According to r²SCAN, a v_Ge^{0} center (next to 4 Ge) in SiGe (I-4m2) (30-atom host supercell) has a mean outward shift of the defect site's first shell of neighbours of -0.331 Å and a largest shift of a host atom of 0.406 Å. At the PBEsol level, a neutral Al vacancy (site 3 of 3) in CuAl5 (Cmmm) (36-atom cell) shows a mean outward shift of the defect site's first shell of neighbours of -0.049 Å and a largest shift of a host atom of 0.209 Å. At the PBEsol level, a v_O^{0} center (3-fold site) in Mg2SiO4 (Pbam) (28-atom host supercell) shows a mean outward shift of the defect site's first shell of neighbours of -0.037 Å and a largest shift of a host atom of 0.068 Å. According to PBEsol, a v_In^{0} center (site 1 of 2) in InSb-IV (Cmcm) (24-atom host supercell) has a mean outward shift of the defect site's first shell of neighbours of -0.083 Å and a largest shift of a host atom of 1.045 Å. At the r²SCAN level, a neutral Ta vacancy in Ta2NbIr (Fm-3m) (32-atom cell) shows a mean outward shift of the defect site's first shell of neighbours of -0.018 Å and a largest shift of a host atom of 0.084 Å. According to r²SCAN, a v_O^{0} center (site 3 of 5) in MgZn4O5 (magnesium zinc oxide) (Cm) (30-atom host supercell) has a mean outward shift of the defect site's first shell of neighbours of -0.212 Å and a largest shift of a host atom of 0.225 Å. According to PBEsol, a v_Cu^{0} center (site 1 of 2) in Cu2ZnPbS4 (copper zinc lead sulfide) (I-4) (32-atom host supercell) has a mean outward shift of the defect site's first shell of neighbours of -0.043 Å and a largest shift of a host atom of 0.081 Å. At the r2SCAN+D3(BJ) level, a v_S^{0} center (site 6 of 7) in Mo3ReS7Te (P3m1) (36-atom host supercell) shows a mean outward shift of the defect site's first shell of neighbours of 0.014 Å and a largest shift of a host atom of 0.082 Å. At the r²SCAN level, a Mg_Hf^{0} center in CaMgHf2P4 (calcium magnesium hafnium phosphide) (P4/mmm) (64-atom host supercell) shows a mean outward shift of the defect site's first shell of neighbours of 0.081 Å and a largest shift of a host atom of 0.127 Å. According to PBEsol, a Co_Zr^{0} center in Zr-Co compound ZrCo2 (Fd-3m) (24-atom host supercell) has a mean outward shift of the defect site's first shell of neighbours of -0.061 Å and a largest shift of a host atom of 0.224 Å. At the PBE level, a v_Zn^{0} center (next to 3 S and 1 Se) in Zn3SSeTe (P3m1) (36-atom host supercell) shows a mean outward shift of the defect site's first shell of neighbours of 0.097 Å and a largest shift of a host atom of 0.213 Å. According to PBE, a Ga_Al^{0} center (site 3 of 4) in GaAl2As3 (gallium aluminum arsenide) (P3m1) (36-atom host supercell) has a mean outward shift of the defect site's first shell of neighbours of 0.009 Å and a largest shift of a host atom of 0.013 Å. According to PBE, a neutral Ir-on-Rh antisite in RhIrO4 (Cmmm) (24-atom cell) has a mean outward shift of the defect site's first shell of neighbours of -0.007 Å and a largest shift of a host atom of 0.012 Å. According to PBE+D3(BJ), a neutral Ga vacancy (next to 1 Ga and 3 S) in Ga2SeS (P-6m2) (32-atom cell) has a mean outward shift of the defect site's first shell of neighbours of 0.125 Å and a largest shift of a host atom of 1.100 Å. According to PBEsol, a neutral Ga-on-P antisite (site 2 of 4) in In5Ga2P7 (Cm) (28-atom cell) has a mean outward shift of the defect site's first shell of neighbours of 0.061 Å and a largest shift of a host atom of 0.141 Å. At the r²SCAN level, a v_Zr^{0} center in ZrAs2 (zirconium arsenide) (Pnma) (24-atom host supercell) shows a mean outward shift of the defect site's first shell of neighbours of -0.005 Å and a largest shift of a host atom of 0.197 Å.